LiScSTe [Cc, monoclinic]
functional: SevenNet-l3i5 (machine-learned potential)
bulk modulus K: 30 GPa

Rb₄ZnAs₂ [R-3m, rhombohedral]
functional: PET-MAD-S 1.6 (machine-learned potential)
bulk modulus K: 15 GPa

Ag₂MgHgF₆ [R-3, rhombohedral]
functional: PET-MAD-S 1.6 (machine-learned potential)
bulk modulus K: 70 GPa

MoNi [P4/mmm, tetragonal]
functional: PET-OMat-S (machine-learned potential)
bulk modulus K: 229 GPa

In2Ga5N7 [I-4m2]
functional: GGA-PBEsol
bulk modulus K: 170 GPa

TiRhCu [C2/c, monoclinic]
functional: HSE
bulk modulus K: 188 GPa

Sc3Ni2Zn [P4/mmm]
functional: GGA-PBEsol
bulk modulus K: 104 GPa

Y₃PdLiAg [I4/mmm, tetragonal]
functional: MACE-MPA-0 (machine-learned potential)
bulk modulus K: 54 GPa

SrCu₂S₂ [I4/mmm, tetragonal]
functional: PET-MAD-S 1.6 (machine-learned potential)
bulk modulus K: 75 GPa

Sc₃Pd₂Cu [P4/mmm, tetragonal]
functional: HSE03
bulk modulus K: 106 GPa

SnPbSi2O8 [Cmm2]
functional: PET-OMAD-S (machine-learned potential)
bulk modulus K: 206 GPa

TiVCo₂Bi₂ [P-4m2, tetragonal]
functional: GGA-PBEsol
bulk modulus K: 136 GPa

In₃GaAl₂P₆ [P3m1, trigonal]
functional: GGA-PBEsol
bulk modulus K: 75 GPa

IrPt₂Ni [Pmmm, orthorhombic]
functional: PET-OMat-S (machine-learned potential)
bulk modulus K: 252 GPa

BaLaAuS₃ [Cmcm, orthorhombic]
functional: GGA-PBEsol
bulk modulus K: 53 GPa

Li2TlSbO4 [I-42m]
functional: GAM
bulk modulus K: 45 GPa

TiCu₅ [F-43m, cubic]
functional: GGA-PBEsol
bulk modulus K: 161 GPa

NbRu₂ [I4/mmm, tetragonal]
functional: PET-OMat-S (machine-learned potential)
bulk modulus K: 233 GPa

Cd4PbS5 [I4/mmm]
functional: GGA-PBEsol
bulk modulus K: 75 GPa

Ba₂RuSnO₆ [P4/mmm, tetragonal]
functional: MACE-MPA-0 (machine-learned potential)
bulk modulus K: 142 GPa

LuHfZr₂N [P4/mmm, tetragonal]
functional: PET-MAD-S 1.6 (machine-learned potential)
bulk modulus K: 118 GPa

Sr2ZrSnO6 [C2/m]
functional: MACE-MPA-0 (machine-learned potential)
bulk modulus K: 145 GPa

Ir3Al5 [P2/m]
functional: GGA-PBEsol
bulk modulus K: 131 GPa

NbTa₂W₃ [Cmm2, orthorhombic]
functional: PET-OMAD-S (machine-learned potential)
bulk modulus K: 220 GPa